Calculated properties

r2SCAN+U run on FeAu3O6 (space group C2/m) finished: formation energy = -0.6 eV/atom
r2SCAN+U run on TiGeF6 (space group No. 225) finished: formation energy = -3.0 eV/atom
r²SCAN run on ZrSr3F10 (space group No. 63) finished: formation energy = -4.2 eV/atom
r²SCAN run on PdP2 (space group C2/c) finished: formation energy = -0.5 eV/atom
r²SCAN run on SmVO4 (space group I41/amd) finished: formation energy = -3.3 eV/atom
r²SCAN run on V2ScO4 (space group No. 141) finished: formation energy = -2.9 eV/atom
r²SCAN run on ZrSrSiO5 (space group No. 15) finished: formation energy = -3.4 eV/atom
r²SCAN run on apatite-type V3Ba5O12F finished: formation energy = -3.2 eV/atom
r²SCAN run on FeB-type ZrGe finished: formation energy = -0.9 eV/atom
r2SCAN+rVV10 run on TlSe-type InTlTe2 finished: formation energy = -0.5 eV/atom
r²SCAN run on CuLaO3 (space group No. 221) finished: formation energy = -2.2 eV/atom
r²SCAN run on YLiSe2 (space group No. 166) finished: formation energy = -2.0 eV/atom